With DFT-r2SCAN, we obtain for TiNbCAs [P63mc] a Ti-3d N(EF) per eV per Ti atom of 0.34, a Nb-4d N(EF) per eV per Nb atom of 0.36, a C-2p N(EF) per eV per C atom of 0.035, an As-4s N(EF) per eV per As atom of 0.009 and an As-4p N(EF) per eV per As atom of 0.057.
With DFT-r2SCAN, we obtain for NiGeTe [P2₁/c] a Ni-3d N(EF) per eV per Ni atom of 0.26, a Ge-4s N(EF) per eV per Ge atom of 0.056, a Ge-4p N(EF) per eV per Ge atom of 0.12, a Te-5s N(EF) per eV per Te atom of 0.021 and a Te-5p N(EF) per eV per Te atom of 0.21.
With DFT-r2SCAN, we obtain for La₂YPt₂AgIn₃ [Amm2] a La-5d N(EF) per eV per La atom of 0.60, a La-4f N(EF) per eV per La atom of 0.075, an Y-4d N(EF) per eV per Y atom of 0.53, a Pt-5d N(EF) per eV per Pt atom of 0.15, an Ag-4d N(EF) per eV per Ag atom of 0.045 and an In-5s N(EF) per eV per In atom of 0.030.
Calculations on Sc3Co2Ge7 [Cmmm] with DFT-r2SCAN yield a Sc-3d N(EF) per eV per Sc atom of 0.63, a Co-3d N(EF) per eV per Co atom of 0.84, a Ge-4s N(EF) per eV per Ge atom of 0.054 and a Ge-4p N(EF) per eV per Ge atom of 0.25.